According to SCAN, Nb4CN3 in #221 (remark: doubtful) has a DOS near E_F (about ±0.2 eV) of 0.512 states/eV per atom.
At the DFT-LDA level, MgSc2Ga2 in #127 (+1.5% biaxial strain in the (001) plane, other dimensions held) shows a DOS near E_F (about ±0.2 eV) of 0.732 states/eV per atom.
According to r²SCAN, Hg2AsI in P3m1 has a DOS near E_F (about ±0.2 eV) of 0.281 states/eV per atom and a Fermi-surface average of v_F of 6.815 10⁵ m/s.
At the revPBE level, SnZnO2 in P-6m2 shows a DOS near E_F (about ±0.2 eV) of 0.186 states/eV per atom and a Fermi-surface average of v_F of 5.159 10⁵ m/s.
According to PW91, gallium phosphide in #194 has a DOS near E_F (about ±0.2 eV) of 0.364 states/eV per atom and a Fermi-surface average of v_F of 7.421 10⁵ m/s.
According to LAK, Cu2Hg2N in #123 has a DOS near E_F (about ±0.2 eV) of 0.317 states/eV per atom.
At the r²SCAN level, In2GaP2Bi in #156 shows a DOS near E_F (about ±0.2 eV) of 0.023 states/eV per atom.
According to rev-vdW-DF2, GaAlNAs in #156 (+3% uniaxial strain along [1-100]) has a DOS near E_F (about ±0.2 eV) of 0.131 states/eV per atom and a uniaxial stress (+ tensile, − compressive) of 2.027 GPa.
According to WC, Ti2NbTaSi4 in #47 (+0.8% biaxial strain in the (010) plane) (remark: doubtful: the k-mesh, or the interpolation on it, may be too coarse) has a DOS near E_F (about ±0.2 eV) of 0.544 states/eV per atom.
According to vdW-DF-cx, Ru3Ir in P-3m1 (+2% biaxial strain in the (11-20) plane, other dimensions held) has a DOS near E_F (about ±0.2 eV) of 0.902 states/eV per atom.
At the rev-vdW-DF2 level, CuGeSSe in #31 shows a DOS near E_F (about ±0.2 eV) of 0.443 states/eV per atom.
According to DFT-LDA, AgCu2In in #216 has a DOS near E_F (about ±0.2 eV) of 0.259 states/eV per atom and a Fermi-surface average of v_F of 13.06 10⁵ m/s.
At the GGA-PBEsol level, Sc2V2NiAu in #123 shows a DOS near E_F (about ±0.2 eV) of 1.036 states/eV per atom.
At the GGA-PBE level, TiVO4 in I-4m2 shows a DOS near E_F (about ±0.2 eV) of 0.501 states/eV per atom, a spin polarisation in the vicinity of the Fermi level of 94.98 % and a largest local magnetic moment (spin contribution) of 1.081 μB.
At the GGA-PBEsol level, selenium in #55 (remark: doubtful) shows a DOS near E_F (about ±0.2 eV) of 0.502 states/eV per atom and a Fermi-surface average of v_F of 10.73 10⁵ m/s.
According to PW91, YPdTlO4 in #107 (remark: doubtful) has a DOS near E_F (about ±0.2 eV) of 0.100 states/eV per atom.
At the vdW-DF-C09 level, a 2D sheet of Mo3SnS8 shows a DOS near E_F (about ±0.2 eV) of 0.451 states/eV per atom.
At the GGA-PBEsol level, VMoN2 in #164 (-1.2% biaxial strain in the (0001) plane) shows a DOS near E_F (about ±0.2 eV) of 0.459 states/eV per atom, a Fermi-surface average of v_F of 5.051 10⁵ m/s, an elastic strain energy of 6.403 meV per atom and an avg. in-plane stress (+ = tension) of -9.420 GPa.
At the DFT-LDA level, PbSnAs2 in #187 (remark: doubtful) shows a DOS near E_F (about ±0.2 eV) of 0.252 states/eV per atom.
According to GGA-PBE, CaHfPd4P4 in C2/m (+1% uniaxial strain along [010]) has a DOS near E_F (about ±0.2 eV) of 0.321 states/eV per atom, an elastic strain energy of 0.640 meV per atom and a uniaxial stress (+ tensile, − compressive) of 1.209 GPa.
According to r²SCAN, Si3CSn2 in #156 (+1.5% biaxial strain in the (0001) plane) (remark: doubtful: the average over energy may be far from the value at the Fermi level itself, and can even change the other way) has a DOS near E_F (about ±0.2 eV) of 0.079 states/eV per atom.
At the GGA-PBE level, TaNbAsP in #156 shows a DOS near E_F (about ±0.2 eV) of 0.193 states/eV per atom.
At the r²SCAN level, TaVRe in #74 shows a DOS near E_F (about ±0.2 eV) of 0.772 states/eV per atom.
At the WC level, NiAs-type chromium antimonide in #194 shows a DOS near E_F (about ±0.2 eV) of 0.525 states/eV per atom, a Fermi-surface average of v_F of 4.960 10⁵ m/s, a spin polarisation in the vicinity of the Fermi level of 26.38 % and a largest local magnetic moment (spin contribution) of 2.947 μB. Experiment gives it an ordered moment of 2.7 μB (hexagonal, for Cr, neutron diffraction).